First-principles data

Al on Si's site next to F on C's site in 4H-SiC in P63mc (4H polytype, charge 0, on the C site with 4 Si at 1.89 Å and the Si site with 4 C at 1.89 to 1.90 Å) was studied in r²SCAN (remark: such values missed their lab check), where its initial-state C 1s core-level binding-energy shift relative to the perfect crystal, averaged over 2 atoms 2.2 Å from the defect center equals -0.67 eV, its Si 2p binding energy shift relative to defect-free bulk in the initial-state approximation (single atom 2.5 Å from the defect centre) equals 0.98 eV, its C 1s binding energy shift relative to defect-free bulk in the initial-state approximation (single atom 2.6 Å from the defect centre) equals -0.35 eV, its initial-state Si 2p core-level binding-energy shift relative to the perfect crystal, averaged over 2 atoms 2.8 Å from the defect center equals 0.08 eV, its initial-state Si 2p core-level binding-energy shift relative to the perfect crystal, averaged over 2 atoms 2.9 Å from the defect center equals -0.04 eV and its initial-state C 1s core-level binding-energy shift relative to the perfect crystal, averaged over 2 atoms 3.1 Å from the defect center equals 0.00 eV.